Computed values

At the DD-PBE0 on HSE06 geometries level, the complex formed by a substitutional Sb impurity and a substitutional S impurity in diamond cubic Si [Fd-3m] (charge 0, spin 1/2, about C3v symmetry, nucleus: Si with 4 Si at 2.35 to 2.36 Å, 3.86 Å from the atom with the most spin, mean of 3 alike) (remark: the cell is far too small for this state; the isotropic part lacks core polarization) shows an isotropic hyperfine interaction with the ²⁹Si nucleus of -17.2 MHz and a silicon-29 dipolar hyperfine coupling constant (A∥ − A_iso)/2 of -0.68 MHz.
According to r²SCAN on HSE06 geometries, Al on Si's site next to Mg on Si's site in 4H-SiC [P63mc] (4H polytype, charge -1, spin 1, on the hexagonal site of Si and the quasi-cubic site of Si, about Cs symmetry, nucleus: Si with 4 C at 1.82 to 1.90 Å, 1.82 Å from the atom with the most spin, mean of 2 alike) (remark: the isotropic part lacks core polarization) has an isotropic hyperfine interaction with the ²⁹Si nucleus of 13.9 MHz and a silicon-29 dipolar hyperfine coupling constant (A∥ − A_iso)/2 of 0.29 MHz.